Simulation summary

Sr8RhSi2O14 (C2), at 300 K
functional: r²SCAN
single-grain lattice thermal conductivity κl (a axis, 100 nm grain): 0.97 W/(m·K)
lattice thermal conductivity along the b axis within a single 100 nm grain: 0.98 W/(m·K)
lattice thermal conductivity along the c axis within a single 100 nm grain: 0.85 W/(m·K)

LuCu2O4 (I4_1/a, tetragonal)
functional: r²SCAN
maximum phonon wavenumber: 665 cm^-1
arithmetic mean of the phonon frequencies: 349 cm^-1
ΘD from the first moment of the phonon DOS: 670 K
maximum phonon gap: 0 cm^-1
phonon zero-point energy EZP: 65.0 meV/atom
specific heat capacity at constant volume cV (T = 298 K): 0.368 J/(g K)

PbFe2(AsO4)2(OH)2 (C2/m, monoclinic)
functional: r2SCAN+U
root-mean-square displacement of hydrogen atoms along a at 298 K: 0.184 Å
rms displacement of H along the b axis at 298 K: 0.154 Å
H c-axis RMS displacement at 298 K: 0.114 Å
root-mean-square displacement of arsenic atoms along a at 298 K: 0.069 Å
rms displacement of As along the b axis at 298 K: 0.076 Å
As c-axis RMS displacement at 298 K: 0.071 Å

DyCl3 (dysprosium(III) chloride) (Cmcm, orthorhombic)
functional: r2SCAN+rVV10
percent expansion of the a axis for 1% volume expansion: 0.05
relative change in lattice constant b (%) for a volume expansion of 1%: 0.78
percentage change in lattice constant c for a volume change of 1%: 0.17

Ca3AuIn3Ge2 (P-62m, hexagonal)
functional: r²SCAN
ħω_p,a: 2.9 eV
c-axis plasma frequency: 3.0 eV

Rb2CoI4 (P2_1/m, monoclinic)
functional: r2SCAN+U+rVV10
pressure shift rate of the highest-frequency vibrational mode: 11.5 cm-1/GPa
Grueneisen coefficient of the highest-lying vibrational mode: 0.61
lowest mode Grüneisen parameter γi, excluding modes below 50 cm-1: 0.0
B0: 11 GPa

Ba3Al2S6 (C2/c), at 600 K
functional: r2SCAN+rVV10
median mean free path of heat carriers: 8.8 nm
median phonon group velocity (heat-carrying modes): 2.0 km/s
median heat-carrier lifetime: 4.0 ps

BaGa2SiSe6 (P1, triclinic)
functional: r2SCAN+rVV10 and r2SCAN
remark: signs depend on the cell's orientation
piezo coefficient d31: 1.3 pC/N
piezo coefficient d32: 0.7 pC/N
piezo coefficient d33: -7.1 pC/N
piezo coefficient d34: -13.5 pC/N
piezo coefficient d35: 6.0 pC/N
piezo coefficient d36: -5.2 pC/N